Calculated properties

DFT-r2SCAN run on hexagonal Ti10Sn3Sb3 (P-62m) finished: net spin moment = 0.15 Bohr magnetons per atom
r2SCAN+rVV10 run on rhombohedral Rb4Ce3InSe8 (R-3m) finished: net spin moment = 0.18 Bohr magnetons per atom